DFT results

| Formula | Space group | Theory | Result |
|---|---|---|---|
| triclinic KBa4Nb3S12 | P1 | r2SCAN | ρ 3.27 g cm⁻³; energy relative to competing phases 14 meV/atom; E_coh 4.92 eV per atom |
| rhombohedral Rb3SnSbH2 | R3m | r2SCAN+rVV10 | ρ 3.73 g cm⁻³; energy relative to competing phases 37 meV/atom; E_coh 2.25 eV per atom |
| tetragonal RbIr2P2 | I4/mmm | r2SCAN+rVV10 | ρ 8.49 g cm⁻³; energy relative to competing phases -101 meV/atom; E_coh 5.34 eV per atom; DOS at the Fermi level 0.22 per eV per atom |
| ZnAu2Cl4 | I-4 | r2SCAN+rVV10 | ρ 6.08 g cm⁻³; energy relative to competing phases 234 meV/atom; E_coh 2.64 eV per atom |